## Al<sub>2</sub>SiO<sub>5</sub> glass, reaction Al-O + NH3 → Al-NH2 + H-O of one molecule with one Al-O bond, one typical bond, r = 1.8 Å, θ(Al–O–Al) = 123°/127° to it, nearest neighbors of attacked Al: 4 O, of leaving O: 3 Al
r²SCAN+rVV10 results
remark: a learned potential made the glass; the attacked bond doesn't fully break
calculated zone-centre energy gap of the cell at the reaction's saddle point: 4.57 eV
calculated cell bandgap at the Γ point after the reaction: 4.53 eV

## aqueous-phase scission of the yttrium–oxygen bond in Y(OH)<sub>2</sub>(H<sub>2</sub>O)-OY(OH)<sub>2</sub>(H<sub>2</sub>O) (a molecular model for Y<sub>2</sub>O<sub>3</sub>) by H<sub>3</sub>PO<sub>4</sub>, 3 additional explicit waters, etchant concentration 1 mol/L, via initial coordination of the entering group to the metal
PBE0-D3(BJ)/SMD//B3LYP-D4 results
remark: this method missed its lab check; in ωB97M-V/SMD it lies below a neighboring minimum, so is no barrier from that side; includes the metal's uptake of water; the metal may hold too few waters; forms with a further bridge, which can be much lower, were left out
free energy of the second transition state (Y–O bond formation and hydrogen transfer) with respect to the isolated reactants at 25 °C: -126.5 kJ mol⁻¹
relative Gibbs energy of TS3 (Y-O scission, 25 °C, separated reactants = 0): -124.5 kJ mol⁻¹

## interstitial O near the Al<sub>2</sub>O<sub>3</sub>/As-terminated In<sub>0.5</sub>Ga<sub>0.5</sub>As(001) interface, 8.6 Å into the In0.5Ga0.5As from interface 1, the upper As-terminated (001) face of In0.5Ga0.5As against Al2O3, bonded to 1 As + 1 Ga at charge 0, bonded to 2 Ga + 2 In at charge -2
TASK results
remark: one site in one model; shallow levels aren't counted
defect charge q stable over the whole In<sub>0.5</sub>Ga<sub>0.5</sub>As bandgap: 0.00 e

## gallium arsenide (GaAs) in F-43m, ordered alloy formed by replacing 1 out of every 8 As atoms with Se, electrically neutral F-43m cell of Ga<sub>8</sub>As<sub>7</sub>Se, tensile test along [111], fully relaxed apart from the imposed strain
r2SCAN meta-GGA results
interatomic distance of the most elongated Ga-Se neighbor pair at 0% strain in tension: 2.561 angstrom
interatomic distance of the most elongated Ga-Se neighbor pair at 1% strain in tension: 2.573 angstrom
interatomic distance of the most elongated Ga-Se neighbor pair at 2.5% strain in tension: 2.600 angstrom
interatomic distance of the most elongated Ga-Se neighbor pair at 5% strain in tension: 2.656 angstrom
interatomic distance of the most elongated Ga-Se neighbor pair at 7.5% strain in tension: 2.728 angstrom
interatomic distance of the most elongated Ga-Se neighbor pair at 10% strain in tension: 2.826 angstrom

## bare anatase TiO<sub>2</sub>(101), band of the Mo-O stretch of O bonded to Mo (one mode per cell) at the reacting site after the step MoO2Cl* → MoO2* + Cl* (earlier: MoO2Cl2 dissociates at its bond to Cl), computational cell 1.2 nm² in area
DFT (PBEsol) results
remark: such values missed their lab check in r2SCAN+rVV10; the product may have lower forms
harmonic frequency ω: 1017 cm^-1

## the reaction IrF6* → IrF5* + F* on Al/Ir-terminated IrAl(110) precovered with 6.8 CH3 per nm², 1.02 nm² cell
rev-vdW-DF2 results
remark: this method missed its lab check on clean surfaces' barriers; an adsorbed state may be short-lived; the saddle has no imaginary mode on a rigid slab
activation energy from the adsorbed reactant: 0.05 eV

## Ag_Ni substitutional defect in amorphous Ni<sub>50</sub>Zr<sub>50</sub>, averaged over sites
RPBE on r²SCAN geometries results
remark: not checked against measurements; a learned potential made the glass; only 2 sites gave a value
substitutional energy with respect to bulk silver and bulk nickel: 1.23 eV

## (101) surface of α-cristobalite SiO<sub>2</sub> with 4.9 Q³ silanols per nm², reaction Si-O-H* + InMe3 → Si-O-InMe2* + CH4 (next cycle's ligand exchange; following O-H* + SiCl4 → O-SiCl3* + HCl and then O-SiCl3* + H2O → O-SiCl2(OH)* + HCl and then O-SiCl2(OH)* + H2O → O-SiCl(OH)2* + HCl and then O-SiCl(OH)2* + H2O → O-Si(OH)3* + HCl; the grafted Si is bonded to one O of the surface), simulation box cross-sectional area: 1.63 nm2
transition-state theory on HSE06-D3(BJ)//r²SCAN+rVV10 with a CCSD(T) cluster correction results
remark: r2SCAN+rVV10 missed its lab check on barriers
lg(r/s⁻¹) per vacant site for reaction from the gas phase at 100 °C and 1 Torr: 2.6
lg(r/s⁻¹) per vacant site for reaction from the gas phase at 200 °C and 1 Torr: 2.2
lg(r/s⁻¹) per vacant site for reaction from the gas phase at 300 °C and 1 Torr: 2.0
lg(r/s⁻¹) per vacant site for reaction from the gas phase at 400 °C and 1 Torr: 1.8
common logarithm of the rate coefficient in s⁻¹ for reaction from the adsorbed state at T = 100 °C: 2.9
common logarithm of the rate coefficient in s⁻¹ for reaction from the adsorbed state at T = 200 °C: 5.0

## Si substituting for Mo at the coincidence interface of tetragonal MoSi2(110) with TiN(001), one antisite atom per 1.06 nm², matched at 6:12 surface cells, rotated by 1.7°, TiN strained by 2.7% and -3.8%
DFT (PBEsol) results
remark: not checked against measurements; an idealized interface, with no sites tried inside the TiN
lowest segregation energy, referenced to a substitutional site in bulk MoSi<sub>2</sub> (negative values favour segregation): -3.09 eV

## monoclinic zirconia in P2<sub>1</sub>/c, substitutional Sc impurity at the Zr site neighboring the O vacancy, charge -1, on the O site with 4 Zr at 2.15 to 2.27 Å, atom: O with 2 Zr at 2.03 to 2.12 Å and 1 Sc at 2.05 Å, 2.0 Å from the defect
r2SCAN meta-GGA results
remark: the vacancy's electrons may be shared out unevenly
ground-state Bader charge of O: -1.29 e
shift in the QTAIM atomic charge of O from its value in the defect-free crystal: 0.01 e

## dicobalt hexacarbonyl tert-butylacetylene adsorbed on Si(111), with one Cl on each top Si atom, coverage 0.87 per nm², intact
rev-vdW-DF2//r²SCAN+rVV10 results
remark: not checked against measurements
adsorption energy E<sub>ads</sub> (negative = exothermic): -0.65 eV

## initially clean Al(110) with 4.4 Cl atoms added per nm², recoil ejection of Cl from the surface, one trajectory with 4.973 eV imparted along the outward normal to the topmost atom, Cl, held to the surface by 1 Cl-Al bond, 0.90 nm² surface cell at 0 K
r²SCAN molecular dynamics results
site-projected magnetic moment of the Cl (atomic spheres) at 116.24 fs: 0.36 Bohr magnetons

## wurtzite aluminum nitride in P6<sub>3</sub>mc, substitutional Ga impurity at the Al site neighboring a substitutional O impurity at the N site, charge 0, spin 1/2, about Cs symmetry, nucleus: N with 3 Al at 1.87 to 1.89 Å and 1 Ga at 1.96 Å, 1.96 Å from the atom with the most spin, mean of 2 alike
HSE06 hybrid DFT results
remark: this charge is never the stable one
integrated p spin density inside the atomic PAW sphere: 0.029 electrons

## a bilayer of BiTeI (Te-Bi-I from the bottom) in AbC BcA stacking, sites lettered from the bottom, anions in capitals
rev-vdW-DF2 results
remark: not checked against measurements
change in electrostatic potential from the bottom vacuum to the top vacuum: -782.6 mV
ω<sub>shear</sub> (rigid layers): 10.4 cm^-1
rigid-layer LBM frequency: 21.5 cm^-1

## reaction Co(acac)2* → Co(CH3C(O)CHC(CH2)O)(acac)* + H* on Co/Si-terminated CoSi(100) precovered with 6.4 Cl per nm², 1.56 nm² cell, acac: acetylacetonate
r²SCAN+rVV10//rev-vdW-DF2 results
remark: the same calculation in rev-vdW-DF2 missed its lab check on clean surfaces' barriers; the energy of spin polarization is rev-vdW-DF2's; the slab's lower magnetic state isn't used; may be off by tenths of an eV, from the treatment of spin; may be bound too weakly, as this method favours another spin; it binds differently on the clean surface
transition-state energy relative to that on the clean surface, both referenced to the gas phase: 2.46 eV

## amorphous In-Ga mixed oxide with a molar In-to-Ga ratio of 1:5, Ga atom (bonded to 4 O; 3.87 Å from the defect) at interstitial H (charge -1; as H on metal; nearest metals Ga at 1.5 Å, In at 2.3 Å, Ga at 2.3 Å, Ga at 3.5 Å and Ga at 3.5 Å)
r2SCAN meta-GGA results
remark: such values missed their lab check; a learned potential made the glass; usually not the lowest form at this charge; includes a lasting rearrangement of the glass
⁷¹Ga quadrupole coupling constant (C_Q): -28.3 MHz
electric-field-gradient (EFG) asymmetry η: 0.62

## gaseous SnH2(OMe), name: dihydrido(methoxo)tin
binary-encounter-Bethe (BEB) theory on G0W0 levels//ωB97X-D3(BJ) results
remark: not checked against measurements
total electron impact ionisation cross-section at 10 eV: 0.203 Å²
total electron impact ionisation cross-section at 12 eV: 0.700 Å²
total electron impact ionisation cross-section at 15 eV: 1.91 Å²
total electron impact ionisation cross-section at 20 eV: 4.24 Å²
total electron impact ionisation cross-section at 30 eV: 7.34 Å²
total electron impact ionisation cross-section at 50 eV: 9.59 Å²

## P adatom on Rh(110)
r²SCAN+rVV10 results
remark: this method missed its lab check on barriers; the slab's magnetism may be an artefact
adatom migration barrier for hopping in the most favourable direction: 0.270 eV
E<sub>d</sub> (hopping, second easiest direction): 1.139 eV

## rutile tin dioxide in P4<sub>2</sub>/mnm, substitutional Hg impurity at the Sn site, total magnetic moment 2 μB for q = 0 and 1 μB for q = -1
DD-r²SCAN + one-dimensional multiphonon theory with HSE06 coupling results
remark: from an extrapolated curve; depends on where the coupling is taken; such values missed their lab check badly, and real capture can be far faster
electron trapping cross-section at room temperature, direct multiphonon mechanism, trap charge 0 before capture: 7.5e-19 cm²

## zinc-blende InP in F-43m, N on P's site next to a vacancy of In, charge -2, spin 1/2, about Cs symmetry, nucleus: P with 3 In at 2.52 to 2.53 Å, 3.99 Å from the atom with the most spin, mean of 2 alike
HSE06 hybrid DFT results
remark: the isotropic part lacks core polarization
smallest-magnitude principal value of the ³¹P hyperfine tensor: 56.2 MHz
³¹P A-tensor principal component of second-largest magnitude: 56.8 MHz
³¹P HFC A<sub>zz</sub> (principal value of largest magnitude): 75.3 MHz

## inverse spinel zinc orthostannate in P4<sub>1</sub>22, substitutional Ti impurity at the Zn site, site 4a, first coordination shell 6 × O, average site–O distance 2.13 Å
r2SCAN meta-GGA results
d<sub>NN</sub>(Ti–O) at q = +2: 1.89 angstrom
displacement of Ti from the lattice site in charge state +2: 0.05 angstrom
d<sub>NN</sub>(Ti–O) at q = +1: 2.01 angstrom
displacement of Ti from the lattice site in charge state +1: 0.03 angstrom

## wurtzite zinc oxide, substitutional Ag impurity at the Zn site neighboring a substitutional N impurity at the O site, charge +2, spin 1, about Cs symmetry, nucleus: O with 4 Zn at 1.91 to 2.06 Å, 4.68 Å from the atom with the most spin
HSE06 hybrid DFT results
¹⁷O A<sub>iso</sub>: 2.37 MHz
electron–nuclear dipolar coupling constant T for ¹⁷O (A∥ = A<sub>iso</sub> + 2T): 0.72 MHz
Voronoi atomic spin population ρ: -0.008 electrons
spin-up minus spin-down s occupation in the atom's PAW sphere: -0.001 electrons
integrated p spin density inside the atomic PAW sphere: -0.007 electrons

## pristine Mo(110) slab, band of the C-N stretch of NH bonded to C and two Mo (mixed with the bend of CH bonded to two C and two Mo; one mode per cell) at the reacting site after the step aniline → NHPh* + H* (aniline dissociates at a bond to H), computational cell 1.1 nm² in area
r²SCAN+rVV10 results
remark: not checked against measurements; the product may have lower forms
out-of-plane IR intensity per cell: 0.3 km/mol

## H/Ge(001)-(2×1), reaction H* + H* → H2(g) (recombinative desorption) at facing atoms of two dimer rows (Ge-H and Sn-H), slab model with a 2.56 nm² lateral cell
transition-state theory on r²SCAN+rVV10 results
remark: this method missed its lab check on barriers
log10 of the rate constant in s⁻¹ at 300 °C: -0.6
log10 of the rate constant in s⁻¹ at 400 °C: 1.5
log10 of the rate constant in s⁻¹ at 500 °C: 3.0